[DFT (r2SCAN)] cubic Sn (space group No. 221): DOS(EF) (with SOC) = 0.47 per eV per atom
[DFT (r2SCAN)] monoclinic BaSr8Au4 (space group No. 12): DOS(EF) (with SOC) = 0.70 per eV per atom
[DFT (r2SCAN)] monoclinic Au3Ge4 (space group No. 12): DOS(EF) (with SOC) = 0.32 per eV per atom
[DFT (r2SCAN)] orthorhombic Sr3Ni4Sn4 (space group No. 71): DOS(EF) (with SOC) = 0.67 per eV per atom